Computed values

Within r2SCAN+D3(BJ), Ge2SSe3 (Cm) is found to have a theoretical largest Eg near the Fermi energy of 1.425 eV and a theoretical energy separation between the highest filled and lowest empty states of 1.425 eV.
Within LDA, a freestanding sheet of MoSeTe is found to have an EA of 3.96 eV.
Within PBEsol, the point defect Cu_Ge (site 2 of 3) in CaGeO3 wollastonite (#2) (1 in every 6 substituted) is found to have a substitution energy of 6.28 eV.
ZrPtGe (Pnma) was studied in r2SCAN-L (remark: doubtful: it includes the strain energy of another functional's geometry), where its formation energy from the elements equals -0.95 eV/atom.
tetragonal InCd2CuS4 (#121) was studied in PBEsol, where its atomic volume equals 22.6 Å³ per atom.
Within r2SCAN, Ru3Al2B2 (Cmmm) is found to have a formation energy from the elements of -0.52 eV/atom.
Within HSE12s, orthorhombic Ti2PbO5 (100) (#59) (d_slab = 7.4 Å) is found to have a valence band maximum below the vacuum level of 6.77 eV.
The point defect P_S (site 6 of 8) in monoclinic ordered Cd0.125Zn0.875S (#6) (1 in every 16 substituted) was studied in MS-PBEl, where its theoretical largest Eg near the Fermi energy equals 1.768 eV and its theoretical energy separation between the highest filled and lowest empty states equals 0.000 eV.
LiCuHPS4 (P1) was studied in PBEsol, where its Debye temperature from elastic wave velocities equals 307.5 K.
Within HSE06, the (110) surface of Mg3ScNi4 (P4/mmm) (4.4 Å film) (remark: doubtful: it includes the strain energy of another functional's geometry) is found to have an E_surf of 1.24 J/m2.
The neutral point defect V_Sc (12-fold site) in tetragonal In2CoSc3 (#123) (24-atom simulation cell) was studied in PBEsol+DMFT, where its maximum dynamically screened moment of a d shell in the paramagnetic state equals 0.626 μ_B and its largest instantaneous d-shell moment m_inst equals 1.536 μ_B.
Within r2SCAN+rVV10, orthorhombic TaSi2C3 (010) (#36) (d_slab = 8.5 Å) is found to have a near-Fermi-level density of states (DOS, window half-width ≈ 0.2 eV) of 0.411 states/eV per atom.